Computed values

C3A (I4/mmm); HSE06; lattice parameter a 3.653 Å; length of lattice vector c 18.91 Å; crystal density 3.555 g/cm^3; mean NN distance 1.957 Å [lab value: Ca3Al2O6 (cubic, Pa-3): density = 3.06 g/cm³]
Bi2Te3 (P-3m1), -2% biaxial strain in the (0001) plane; HSE06+D3; lattice parameter a 4.277 Å; length of lattice vector c 10.94 Å; crystal density 7.671 g/cm^3; mean NN distance 3.065 Å; shortest Te nearest-neighbour distance 3.024 Å; distance from Te to its farthest first-shell neighbor 3.227 Å [lab value: unstrained Bi2Te3 (hexagonal, R-3m): density = 7.859 g/cm³ (298 K)]